DFT results

Task: estimate the PBE result for sulvanite-type Cu$_3$VSe$_4$ (remark: doubtful).
Answer: average high-frequency dielectric constant 8.159 and n$_∞$ (orientational average) 2.856

Task: estimate the r2SCAN result for a Zn dopant on a Ga site (site 2 of 3) in Ga$_5$InN$_6$ [R3, no. 146] (10% Zn substitution).
Answer: lattice parameter a 5.620 Å, c-axis length 15.93 Å, mean distance between the dopant and its 4 nearest neighbours 2.011 Å and atomic volume change ΔΩ/Ω$_0$ 0.301 %

Task: estimate the PBEsol result for an Al dopant on a Sn site (site 1 of 9) in ordered Sn$_{0.9}$Si$_{0.1}$ [R3m, no. 160] (11.1% Al substitution).
Answer: electronic density of states near the Fermi level (within about 0.4 eV) 0.253 states/eV per atom

Q: What does HSE06@PBE give for an ultrathin sheet of PbGe$_3$Se$_4$?
A: The computed E$_g$ is 1.61 eV.

Task: estimate the r2SCAN result for a La dopant on a Mg site in ordered Mg$_{0.25}$Cd$_{0.75}$O [Amm2, no. 38] (substitution level 1/4).
Answer: computed maximum gap around the Fermi energy 0.824 eV and computed HOMO-LUMO gap 0.000 eV

Task: estimate the PBEsol result for neutral antisite B on the Ru sublattice in orthorhombic RuB$_2$ (24-site supercell, μ_Ru at the Ru-rich limit).
Answer: defect formation energy 4.76 eV

Q: What does HSE06 give for the (110) surface of ScAlN2 [P4/mmm] (8.5 Å film)?
A: The VBM depth below vacuum is 4.16 eV.

Task: estimate the PBEsol result for the (10-10) surface of Mg2ZnO3 [P-3m1] (10.4 Å film).
Answer: EA 3.86 eV

Q: What does PBEsol give for LiSc$_2$NbO$_6$ [Pm, no. 6]?
A: The average volume per atom is 13.5 Å^3/atom.

Task: estimate the LDA result for ordered PbS$_{0.5}$Se$_{0.5}$(110) surface [P4/mmm, no. 123] (6.0 Å thick layer) (remark: doubtful: it includes the strain energy of another functional's geometry).
Answer: specific surface energy 0.32 J/m^2

Task: estimate the PBEsol result for MnNbC$_2$(10$\bar{1}$0) surface [P6$_3$/mmc, no. 194] (12.2 Å thick layer) (remark: doubtful).
Answer: electronic density of states near the Fermi level (within about 0.2 eV) 0.548 states/eV per atom

Task: estimate the vdW-DF-C09 result for face-centered cubic Rh(111) surface (10.9 Å thick layer).
Answer: specific surface energy 2.79 J/m^2